First-principles data

Compound & Symmetry & System & Functional & Remark & Result & lab value \\
\hline
Al7Cs (0001) & R-3m & - & DFT-PBE & - & work function 2.4 eV & - \\
tetragonal AlNaH4 & - & - & DFT-HSE06 & - & calculated least direct gap 5.97 eV & - \\
ThSe & Fm-3m & - & DFT-r2SCAN & - & density 9.84 g/cm³; cohesive energy 5.95 eV/atom; states at Fermi level 0.72 per eV per atom & density 10.16 g/cm³ (NaCl type, X-ray density, X-ray diffraction) \\
Ni2LaB2 (001) & I4/mmm & no spin & DFT-r2SCAN & - & surface energy 1.6 J/m² & - \\
Cs2S2 & Immm & - & DFT-HSE06 & - & calculated band gap 2.7 eV & - \\
InNaBr2 & R-3m & - & r2SCAN+rVV10 & - & formation energy -1.2 eV per atom & - \\
NV⁻ in diamond at (+2, +2, +2)% strain & - & - & ΔSCF r2SCAN & - & zero-phonon line 1.688 eV & - \\
IrSc3 (210) & Pm-3m & - & DFT-PBE & perhaps lowered by a distortion & surface energy 0.8 J/m² & - \\
2H-GaN drift region with a thickness of 15 µm and a doping level of 8 × 10¹⁵ cm⁻³ & - & - & VASP (mBJ) & - & breakdown voltage 2290 V; field at which electrons ionise 10⁴ times per cm 4.12 MV/cm & - \\
NbIO6 (0001) & P312 & - & HSE06, with the vacuum from r2SCAN+rVV10 & - & ionisation energy by HSE06 10.87 eV; electron affinity by HSE06 at the most stable face 7.82 eV & - \\
Heusler SnZrRh2 (331) & Fm-3m & - & DFT-r2SCAN & - & surface energy 1.5 J/m² & - \\
Ac3Ca & Pm-3m & - & DFT-PBE & - & energy above competing phases 16 meV/atom & - \\